Calculated properties

## CuInSeS (I212121)
Boltzmann equation in r2SCAN results
proportion of κ_L due to wave-like phonon tunnelling at 300 K (Boltzmann equation, r2SCAN): 1.69 %
κ_ph anisotropy ratio (max/min, 300 K, r2SCAN-BTE): 1.06
smallest principal value of the lattice thermal conductivity tensor at 300 K from the Boltzmann transport equation with r²SCAN: 6.12 W/m-K
average frequency-normalised phonon linewidth at 300 K (Boltzmann transport, r2SCAN): 2.88 %
Tr(κ_L)/3 at 300 K from DFT (r2SCAN) and the Boltzmann transport equation: 6.32 W/m-K

## wolframite-type MgWO4 (P2/c)
Boltzmann equation in r2SCAN results
proportion of κ_L due to wave-like phonon tunnelling at 300 K (Boltzmann equation, r2SCAN): 4.54 %
κ_ph anisotropy ratio (max/min, 300 K, r2SCAN-BTE): 1.94
lowest directional κ_L at 300 K (r2SCAN): 5.29 W/m-K
average frequency-normalised phonon linewidth at 300 K (Boltzmann transport, r2SCAN): 1.60 %
Tr(κ_L)/3 at 300 K from DFT (r2SCAN) and the Boltzmann transport equation: 7.46 W/m-K

## BaCuSiTe3 (Pc)
Boltzmann equation in r2SCAN+rVV10 results
proportion of κ_L due to wave-like phonon tunnelling at 300 K (Boltzmann equation, r2SCAN): 28.09 %
κ_ph anisotropy ratio (max/min, 300 K, r2SCAN-BTE): 1.07
smallest principal value of the lattice thermal conductivity tensor at 300 K from the Boltzmann transport equation with r²SCAN: 0.47 W/m-K
average frequency-normalised phonon linewidth at 300 K (Boltzmann transport, r2SCAN): 4.09 %
Tr(κ_L)/3 at 300 K from DFT (r2SCAN) and the Boltzmann transport equation: 0.48 W/m-K

## ordered CuAlTe0.5S1.5 (C2)
Boltzmann equation in r2SCAN results
proportion of κ_L due to wave-like phonon tunnelling at 300 K (Boltzmann equation, r2SCAN): 2.06 %
κ_ph anisotropy ratio (max/min, 300 K, r2SCAN-BTE): 1.26
smallest principal value of the lattice thermal conductivity tensor at 300 K from the Boltzmann transport equation with r²SCAN: 5.00 W/m-K
average frequency-normalised phonon linewidth at 300 K (Boltzmann transport, r2SCAN): 3.20 %
Tr(κ_L)/3 at 300 K from DFT (r2SCAN) and the Boltzmann transport equation: 5.73 W/m-K